Simulation summary

Formula  Symmetry  Theory  net spin moment [μB per atom]
Li2ScPuO6  R3, #146  r²SCAN+U  0.00
TaV5S2  Immm, #71  r2SCAN  0.00
C4H5EuN2O7S  P21/c  r²SCAN+rVV10  0.30
Tl2HgPdF6  Fm-3m, #225  r2SCAN  0.00
FeRuRhSi  F-43m, #216  r2SCAN  1.15
BaSr2Ca9  P4/mmm, #123  r2SCAN  0.14
BaNi6P2  P4/mmm  r2SCAN  0.20
Li5Ni5Co2O12  C2, #5  r²SCAN+U  0.38